(0001) surface of GaN, three quarters of its topmost gallium atoms capped by NH₂ and the remainder by NH₃, following adsorption of 1.0 HCl per square nanometer, 1.05 nm² cell by r²SCAN+rVV10 (remark: a rebuilt layer, which a real surface needn't reach; from a provisional projection; the polar slab has an unscreened field) -> mean H-N ICOHP for added hydrogen bonded to 1 N -9.41 eV, mean ICOBI per H–N bond, added H with 1 N neighbors 0.84